{"formula": "Cu2ZnSiS4", "sg": "No. 31", "case": "under uniaxial strain of +4.5% in the [010] direction", "xc": "r2SCAN", "mean electron mass [m_e]": 0.24}
{"formula": "In2CN2O2", "sg": "No. 194", "xc": "BEEF-vdW", "bulk modulus [GPa]": 121}
{"formula": "Rb3K2CuAsP", "sg": "No. 166", "case": "R-3m atomic arrangement with 100% mixed pairs", "xc": "PET-MAD-S 1.6 (machine-learned potential)", "bulk modulus [GPa]": 20}
{"formula": "CaZnO2", "sg": "No. 59", "case": "biaxial ε∥ = -1.2%, (001) plane", "xc": "HSE06@PBE", "calculated band gap [eV]": 4.3}
{"formula": "MnSi6", "sg": "No. 63", "case": "keeping the MnAl6 lattice", "xc": "TM", "net moment [μB/atom]": 0.3}
{"formula": "VO", "sg": "No. 119", "xc": "r2SCAN", "largest spin moment on one atom [μB]": 1.687}
{"formula": "V2Ta4C3N3", "sg": "No. 156", "xc": "PBEsol", "bulk modulus [GPa]": 325}
{"formula": "Mg2Au2Ga", "sg": "No. 43", "xc": "LDA", "energy of formation [eV/atom]": -0.4}